| Formula | Case | Method | Remark | ΔE_mix vs. isostructural 2D Sn2Ge6S3Se5 and 2D Pb2Ge6S3Se5 [meV/atom] |
|---|---|---|---|---|
| SnPbGe6S3Se5 | sheet | DFT-PBEsol | doubtful: it includes the strain energy of another functional's geometry | -0.283 |